When a P atom occupying an O lattice site in corundum (aluminum oxide) (defects of charge -1 at 1×10²⁰ cm⁻³, no scattering by free electrons or holes, mean over crystal directions) is calculated with PBEsol (partly with r2SCAN force constants) + T-matrix and Boltzmann transport (remark: the same calculation in r2SCAN missed its lab check on dopants that give free carriers; the defect's scattering is probably a little low), the lattice thermal conductivity at 300 K with defect scattering from force-constant changes only is 27.6 W/(m K).

When the Ni interstitial in 4H-silicon carbide (4H polytype, neutral charge state, defect concentration 1 × 10²⁰ cm⁻³, directionally averaged) is calculated with r2SCAN + T-matrix and Boltzmann transport (remark: this method missed its lab check), the phonon thermal conductivity k_ph at 300 K for a Casimir length of 20 nm is 26.5 W/(m K), the phonon thermal conductivity k_ph at 300 K for a Casimir length of 100 nm is 59.1 W/(m K) and the phonon thermal conductivity k_ph at 300 K for a Casimir length of 1000 nm is 102 W/(m K).

We ran PBEsol (partly with r2SCAN force constants) + T-matrix and Boltzmann transport on a Rh substitutional in diamond (carbon) (q = +1, without phonon-carrier scattering) (remark: the same calculation in r2SCAN missed its lab check on dopants that give free carriers; rough, as it's largely extrapolated to long waves; from a small supercell, whose images affect the defect strongly) and found that its lattice thermal conductivity at 300 K for a defect concentration of 1 × 10²¹ cm⁻³ is 132 W/(m K).

We ran HSE06 (partly with r2SCAN force constants) + T-matrix and Boltzmann transport on Fe on Ga's site in wurtzite GaN [P63mc] (neutral, 5 unpaired electrons, 1e20 defects/cm³, averaged over directions) (remark: the same calculation in r2SCAN missed its lab check; leaves out scattering by the defect's spin or reorientation) and found that its phonon thermal conductivity k_ph at 300 K for a Casimir length of 20 nm is 20.9 W/(m K), its phonon thermal conductivity k_ph at 300 K for a Casimir length of 100 nm is 57.7 W/(m K) and its phonon thermal conductivity k_ph at 300 K for a Casimir length of 1000 nm is 131 W/(m K).

When the O interstitial in aluminum nitride (AlN) (defects of charge -2 at 1×10²⁰ cm⁻³, no scattering by free electrons or holes, mean over crystal directions) is calculated with r2SCAN + T-matrix and Boltzmann transport (remark: this method missed its lab check on dopants that give free carriers; the defect's scattering is probably a little low), the phonon thermal conductivity k_ph at 300 K for a Casimir length of 20 nm is 25.4 W/(m K), the phonon thermal conductivity k_ph at 300 K for a Casimir length of 100 nm is 47.2 W/(m K) and the phonon thermal conductivity k_ph at 300 K for a Casimir length of 1000 nm is 72.4 W/(m K).

When the H interstitial in alpha-beryllia (+1 charge state, 1 × 10²⁰ defects per cm³, excluding phonon scattering by free carriers) is calculated with r2SCAN + T-matrix and Boltzmann transport (remark: this method missed its lab check on dopants that give free carriers; the defect's scattering is probably a little low; rough, as an atom is too loosely held to be harmonic), the κ_L (⊥ c, 300 K) is 170 W/(m K) and the κ_L ∥ c at 300 K is 156 W/(m K).

We ran PBEsol (partly with r2SCAN force constants) + T-matrix and Boltzmann transport on As on B's site in BN [F-43m] (neutral, 1e20 defects/cm³) (remark: the same calculation in r2SCAN missed its lab check; from a small supercell, whose images affect the defect strongly) and found that its phonon thermal conductivity k_ph at 300 K for a Casimir length of 20 nm is 51.1 W/(m K), its phonon thermal conductivity k_ph at 300 K for a Casimir length of 100 nm is 107 W/(m K) and its phonon thermal conductivity k_ph at 300 K for a Casimir length of 1000 nm is 165 W/(m K).

We ran HSE06 (partly with r2SCAN force constants) + T-matrix and Boltzmann transport on a S atom occupying a P lattice site in indium(III) phosphide (InP) (+1 charge state, 1 × 10²⁰ defects per cm³, excluding phonon scattering by free carriers) (remark: the same calculation in r2SCAN missed its lab check on dopants that give free carriers) and found that its lattice thermal conductivity at 300 K with defect scattering from the mass difference only is 71.7 W/(m K).

We ran PBEsol (partly with r2SCAN force constants) + T-matrix and Boltzmann transport on a Sn substitutional in silicon (Si) (neutral, defect concentration 1 × 10²⁰ cm⁻³) (remark: the same calculation in r2SCAN missed its lab check) and found that its phonon thermal conductivity k_ph at 300 K for a Casimir length of 20 nm is 12.1 W/(m K), its phonon thermal conductivity k_ph at 300 K for a Casimir length of 100 nm is 22.7 W/(m K) and its phonon thermal conductivity k_ph at 300 K for a Casimir length of 1000 nm is 34.8 W/(m K).

When a Mn atom occupying a Ga lattice site in gallium(III) arsenide (GaAs) (charge state -1, 5 unpaired electrons, free-carrier scattering neglected) is calculated with r2SCAN + T-matrix and Boltzmann transport (remark: this method missed its lab check on dopants that give free carriers; the defect's scattering is probably a little low; leaves out scattering by the defect's spin or reorientation), the lattice thermal conductivity κ_L (300 K, 1e17 defects/cm³) is 42.6 W/(m K), the κ_lat(300 K) at a defect concentration of 1×10¹⁸ cm⁻³ is 42.4 W/(m K), the 300 K lattice thermal conductivity at a defect density of 1E19 cm-3 is 40.8 W/(m K), the 300 K lattice thermal conductivity at a defect density of 1E20 cm-3 is 31.6 W/(m K) and the lattice thermal conductivity at 300 K for a defect concentration of 1 × 10²¹ cm⁻³ is 15.9 W/(m K).

When the tin monovacancy (V_Sn) in tetragonal rutile stannic oxide (-4 charge state, 1 × 10²⁰ defects per cm³, excluding phonon scattering by free carriers) is calculated with r2SCAN + T-matrix and Boltzmann transport (remark: this method missed its lab check on dopants that give free carriers; the defect's scattering is probably a little low; the change in the bonds probably reaches beyond the atoms calculated; a lower structure may have been missed; this charge state may not be the stable one), the κ_L (⊥ c, 300 K) is 21.6 W/(m K) and the κ_L ∥ c at 300 K is 29.6 W/(m K).

We ran r2SCAN + T-matrix and Boltzmann transport on Sn on As's site in zinc-blende InAs [F-43m] (charge -1, no free-carrier scattering, 1e20 defects/cm³) (remark: this method missed its lab check on dopants that give free carriers; the defect's scattering is probably a little low; the host's gap nearly or wholly closes in this functional) and found that its phonon thermal conductivity k_ph at 300 K for a Casimir length of 20 nm is 2.82 W/(m K), its phonon thermal conductivity k_ph at 300 K for a Casimir length of 100 nm is 5.75 W/(m K) and its phonon thermal conductivity k_ph at 300 K for a Casimir length of 1000 nm is 11.2 W/(m K).

We ran r2SCAN + T-matrix and Boltzmann transport on the Li interstitial in corundum-type gallium(III) oxide (defects of charge +1, no scattering by free electrons or holes, mean over crystal directions) (remark: this method missed its lab check on dopants that give free carriers; the defect's scattering is probably a little low) and found that its lattice thermal conductivity κ_L (300 K, 1e17 defects/cm³) is 16.3 W/(m K), its κ_lat(300 K) at a defect concentration of 1×10¹⁸ cm⁻³ is 16.3 W/(m K), its 300 K lattice thermal conductivity at a defect density of 1E19 cm-3 is 16.2 W/(m K), its 300 K lattice thermal conductivity at a defect density of 1E20 cm-3 is 15.3 W/(m K) and its lattice thermal conductivity at 300 K for a defect concentration of 1 × 10²¹ cm⁻³ is 11.3 W/(m K).

We ran PBEsol (partly with r2SCAN force constants) + T-matrix and Boltzmann transport on a Hf atom occupying a Ga lattice site in gallium(III) phosphide (GaP) (+1 charge state, 1 × 10²⁰ defects per cm³, excluding phonon scattering by free carriers) (remark: the same calculation in r2SCAN missed its lab check on dopants that give free carriers; the defect's scattering is probably a little low; from a small supercell, whose images affect the defect strongly) and found that its lattice thermal conductivity at 300 K with defect scattering from force-constant changes only is 39.3 W/(m K).

When Fe on Al's site in zinc-blende AlAs [F-43m] (neutral, 5 unpaired electrons, 1e20 defects/cm³) is calculated with HSE06 (partly with r2SCAN force constants) + T-matrix and Boltzmann transport (remark: the same calculation in r2SCAN missed its lab check; leaves out scattering by the defect's spin or reorientation), the phonon thermal conductivity k_ph at 300 K for a Casimir length of 20 nm is 7.92 W/(m K), the phonon thermal conductivity k_ph at 300 K for a Casimir length of 100 nm is 18.1 W/(m K) and the phonon thermal conductivity k_ph at 300 K for a Casimir length of 1000 nm is 35.3 W/(m K).

When interstitial F in ZnInGaO4 [R3m] (ordered model, charge -1, no free-carrier scattering, 1e20 defects/cm³) is calculated with PBEsol (partly with r2SCAN force constants) + T-matrix and Boltzmann transport (remark: the same calculation in r2SCAN missed its lab check on dopants that give free carriers; the defect's scattering is probably a little low; the real, disordered material conducts heat much less well), the κ_L (⊥ c, 300 K) is 21.5 W/(m K) and the κ_L ∥ c at 300 K is 16.7 W/(m K).